Computed values

When GaN(0001), with NH2 on three in four of the top Ga atoms and NH3 on the rest, after adsorbing 7.6 HF per nm² (1.05 nm² cell) is calculated with r²SCAN+rVV10 (remark: the polar slab has an unscreened field), the mean net atomic charge (Bader) of added H with 1 N neighbours is 0.42 e and the mean H-N bond distance for added H coordinated to 1 N is 1.033 Å. When a rearranged form of bare monoclinic ZrO2(001), after replacing 8.4 O per nm² by S (simulation cell with a 1.07 nm² cross-section parallel to the surface) is calculated with r²SCAN+rVV10 (remark: a rebuilt layer, which a real surface needn't reach), the mean net atomic charge (Bader) of added S with 3 Zr neighbours is -1.13 e and the mean S-Zr bond distance for added S coordinated to 3 Zr is 2.617 Å.